According to AM05, a Zn-on-Sn substitution (Zn_{Sn}) in Pd9Sn2Bi [P4/mmm] (1 in 4) (remark: doubtful: it includes the strain energy of another functional's geometry) has a ΔE_sub of 0.69 eV.

At the PBEsol level, Na substituting for Ba in Ba2BiTaO6 [R-3] (1 in 6) shows a ΔE_sub of 3.77 eV.

According to BLYP, Cd substituting for Ga in MgGa2SnAs4 [I-42m] (1 in 10) (remark: doubtful: it includes the strain energy of another functional's geometry) has a ΔE_sub of 0.77 eV.

At the vdW-DF2 level, a Cr-on-Ti substitution (Cr_{Ti}) in LiNbO3-type zinc metatitanate (1 in 8) (remark: doubtful: it includes the strain energy of another functional's geometry) shows a ΔE_sub of 4.06 eV.

According to r2SCAN, a S-on-P substitution (S_{P}) in Y6SbP2Se3 [P-1] (1 in 6) has a ΔE_sub of -0.47 eV.

According to HSE06, a Pd-on-Sb substitution (Pd_{Sb}) in Cu3SbSe4 [I-42m] (1 in 4) has a ΔE_sub of 1.41 eV.

At the PBEsol level, a Bi-on-Te substitution (Bi_{Te}) (next to 2 Cd and 2 Hg) in Cd4HgS3Te2 [Cm] (1 in 6) (remark: doubtful) shows a ΔE_sub of 1.34 eV.

According to r2SCAN, Li substituting for Zn in YRh2Zn3 [P6/mmm] (1 in 18) has a ΔE_sub of 0.60 eV.

According to SevenNet-l3i5 (machine-learned potential), a Zn-on-Ni substitution (Zn_{Ni}) in CuAu-type NiPt (1 in 16) has a ΔE_sub of -1.09 eV.

According to r2SCAN, a Na-on-Pb substitution (Na_{Pb}) (next to 1 S and 5 Te) in Pb6STe5 [P-1] (1 in 12) (remark: doubtful) has a ΔE_sub of -0.54 eV.

According to SevenNet-0 (machine-learned potential), a H-on-O substitution (H_{O}) (site 1 of 5) in NaBaScSi2O7 [P2_1/m] (1 in 14) has a ΔE_sub of 5.81 eV.

According to r2SCAN, a B-on-C substitution (B_{C}) in Nb4AlSnC2 [P-6m2] (1 in 8) has a ΔE_sub of 0.19 eV.

According to PBEsol, Sc substituting for Ti (site 2 of 3) in MgTi5Ni6 [C2/m] (1 in 10) has a ΔE_sub of -0.07 eV.

According to HSE06, an As-on-P substitution (As_{P}) (3-fold site) in BaP3 [C2/m] (1 in 24) (remark: doubtful: it includes the strain energy of another functional's geometry) has a ΔE_sub of 0.26 eV.

According to r2SCAN, a Pb-on-Ge substitution (Pb_{Ge}) (site 4 of 12) in Ge3Si [R3m] (1 in 36) has a ΔE_sub of 0.97 eV.

At the HSE06 level, a Mg-on-Si substitution (Mg_{Si}) in Fe5B2Si [I4/mcm] (1 in 4) (remark: doubtful: it includes the strain energy of another functional's geometry) shows a ΔE_sub of 2.56 eV.